DFT results

| formula | symmetry | system | functional | result |
|---|---|---|---|---|
| ZrReS2Te2 | P-6m2 | on the lattice of MoReS2Te2 | PBE+D3(BJ) | DOS within ~0.2 eV of EF 0.940 states/eV per atom |
| SnZrS4 | P-3m1 | - | r²SCAN+D3(BJ) | density ρ 4.105 g/cm3; average nearest-neighbor distance 2.566 angstrom; length of lattice vector a 3.664 angstrom; mean bond length between the Sn site and its 6 nearest neighbours 2.570 angstrom |
| titanium vanadium carbide TiVC2 | P4/mmm | - | LDA | DOS within ~0.2 eV of EF 0.415 states/eV per atom; avg. Fermi velocity vF 4.319 10⁵ m/s |
| AsMn2PPb2 | Pmm2 | - | MS2 | DOS within ~0.2 eV of EF 0.525 states/eV per atom; max. atomic spin moment ms 3.408 Bohr magnetons |